Simulation summary

[r2SCAN] LaMg6Ge2 in P4/mmm, (112) surface: non-dissociative H2 adsorption energy with the r2SCAN functional = -0.16 eV
[r2SCAN] InGa31O48 in P1, (11-1) surface: surface formation energy = 1.51 J/m2
[MS2] monoclinic Mg2NbN3 in C2/c, No. 15: theoretical density = 4.92 g/cc
[r2SCAN] orthorhombic Y4Ge5Si2 in C222_1, No. 20: formation enthalpy = -0.73 eV atom⁻¹
[r2SCAN] monoclinic Sc5Mo2 in C2/m, No. 12: calculated bandgap energy = 0.00 eV
[r2SCAN+rVV10, without spin-orbit coupling, over all directions] Ba2MgTi3O9 in P4/mmm: conduction-band effective mass = 0.70 mₑ
[r2SCANh] triclinic Co8RuGe8Te7 in P1, No. 1: theoretical density = 8.16 g/cc, signed distance to the hull of all other phases (positive above) = 215 meV atom⁻¹
[r2SCAN+rVV10] cubic NiAlGe in F-43m, No. 216: magnetic moment per atom = 0.00 Bohr magnetons per atom
[G0W0 from r2SCAN] monoclinic NaBiSeS in C2/m, No. 12: one-shot GW band gap = 1.29 eV
[r2SCAN] orthorhombic ZrPtGe in Pnma, No. 62: bulk modulus = 183 GPa
[r2SCAN+U+rVV10] β-CrPO4 in Cmcm: theoretical density = 3.99 g/cc, signed distance to the hull of all other phases (positive above) = -46 meV atom⁻¹
[r2SCAN+rVV10] orthorhombic CuMgInTe3 in C222, No. 21: average volume per atom = 31.0 Å³/atom
[r2SCAN] trigonal Hf13Ti26C26N in P-3, No. 147, non-spin-polarized: average volume per atom = 12.9 Å³/atom
[r2SCAN] tetragonal K2PtIn in P4/nmm, No. 129: average volume per atom = 37.5 Å³/atom
[r2SCAN] α-EuB2O4: elongation of the crystal's equilibrium form = 1.156, flatness of the crystal's equilibrium form = 1.86, Wulff-shape surface energy Σγ_hkl A_hkl/ΣA_hkl = 0.57 J/m2, formation energy of a 5 nm nanoparticle = -2.802 eV atom⁻¹, equilibrium crystal shape (ECS) sphericity Ψ = 0.82
[r2SCAN] Ba3Ir2O9 in R-3m: maximum atomic magnetic moment μ_max = 0.92 μB, μ_0M_s = 0.00 T, energy of the lowest non-ferromagnetic order relative to the ferromagnetic state = -139 meV per magnetic atom
[r2SCAN] monoclinic Cs12Hg11GeSb12Se36 in Cm, No. 8, (10-1) surface (remark: may be polar): surface formation energy = 0.25 J/m2
[HSE06] Al2SiTe in I-42d: calculated lowest direct bandgap = 1.59 eV
[r2SCAN] hexagonal LaPtInH2 in P6_3/mmc, No. 194: modulus of rigidity (G) = 41 GPa, Young's modulus (Y) = 106 GPa
[r2SCAN] tetragonal Pt2Cu2Be in I4/mmm, No. 139: formation enthalpy = -0.41 eV atom⁻¹
[r2SCAN] trigonal Mg5Zn6 in P3m1, No. 156, (0001) surface: surface formation energy = 0.74 J/m2
[r2SCAN] rhombohedral Sc8Ti9InB36 in R-3m, No. 166: modulus of rigidity (G) = 225 GPa, Young's modulus (Y) = 503 GPa
[r2SCAN+rVV10] monoclinic In3AlN4 in Cm, No. 8: formation enthalpy = -0.47 eV atom⁻¹
[r2SCAN+rVV10, against HSE06's band edges] rhombohedral KYS2 in R-3m, No. 166, P dopant on a S site (PS): EC − ED = 2.50 eV, acceptor level position above Ev = 1.34 eV, trap depth of the deepest defect level, relative to the nearest band edge = 1.34 eV
[r2SCAN+rVV10] Ba12In3O4 in Im-3: magnetic moment per atom = 0.00 Bohr magnetons per atom
[r2SCAN] Sr2IrTaO6 in C2/m, (110) surface: surface formation energy = 1.60 J/m2
[r2SCAN] Fe5Ir in Cmmm, (201) surface: surface formation energy = 2.64 J/m2
[r2SCAN] monoclinic Sc6Zr2N in C2/c, No. 15, (100) surface: surface formation energy = 1.37 J/m2
[PET-MAD, anharmonic (SCPH), on a structure that the potential relaxed and DFT didn't] cubic CdSe in Fm-3m, No. 225, temperature: 300: static ω_min in the supercell (SCPH, ML potential, T = 300 K) = 31 cm^-1, static frequency of the softest cell-doubling mode at 300 K (SCPH, machine-learned potential) = 31 cm^-1, SCPH anharmonicity parameter σ at T = 300 K with quantum nuclear motion, using a machine-learning interatomic potential = 0.42, MLIP-based SCPH lattice vibrational free energy at 300 K = -63.1 meV atom⁻¹, dynamical stabilization temperature (SCPH, machine-learned potential) = 0.0 K, lattice anharmonicity σ at 300 K (SCPH with a machine-learned force field, zero-point effects omitted) = 0.42
[r2SCAN] C54 TiSi2 in Fddd, (111) surface (remark: on (111), C next to Ti, H to Si and Ti): ΔE‡_diss from CH4(g) (r²SCAN) = 1.602 eV, ETS for CH4 dissociation in r2SCAN = 1.60 eV
[r2SCAN] tetragonal ScZr2Si2 in P4/mbm, No. 127, (211) surface: surface formation energy = 1.80 J/m2
[r2SCAN] trigonal Hf15Ti16MnAl16 in P-3m1, No. 164: magnetic moment per atom = 0.00 Bohr magnetons per atom